DFT-r2SCAN run on Ni3K2Te4 (Fmmm, orthorhombic) finished: clamped-ion dielectric permittivity ε(∞) = 9.97
DFT-r2SCAN run on AgCaSb (Pnma, orthorhombic) finished: formation energy = -0.80 eV per atom